Calculated properties

At the DFT (r2SCAN) level, Mg on Si's site next to interstitial H in 4H-SiC (space group P63mc) (4H polytype, charge -1, Cs symmetry, atom: the defect's H, with 1 C and 1 Mg as neighbours) shows a bond angle C-H-Mg of 128 degrees.